Calculated properties

DFT (PBEsol) run on Ba2Al2O5 in P4/mmm finished: C33 = 251.5 GPa, C44 = 83.14 GPa, ν_VRH = 0.264
DFT (r2SCAN) run on Ti2Co3Zn in R-3m finished: C33 = 333.8 GPa, C44 = 75.97 GPa, ν_VRH = 0.303, longitudinal acoustic velocity (polycrystalline average) = 6.570 km/s, polycrystalline transverse sound velocity = 3.496 km/s, elastic-constant Debye temperature TD = 501.0 K
DFT (PBEsol) run on Cr4BC in P4/mbm finished: C33 = 514.7 GPa, C44 = 181.7 GPa, ν_VRH = 0.275, longitudinal acoustic velocity (polycrystalline average) = 8.889 km/s, polycrystalline transverse sound velocity = 4.956 km/s, elastic-constant Debye temperature TD = 792.8 K
DFT (PBEsol) run on Sr5Cd in P4/mmm finished: C33 = 17.46 GPa, C44 = 12.13 GPa, ν_VRH = 0.276, longitudinal acoustic velocity (polycrystalline average) = 2.780 km/s, polycrystalline transverse sound velocity = 1.547 km/s, elastic-constant Debye temperature TD = 144.3 K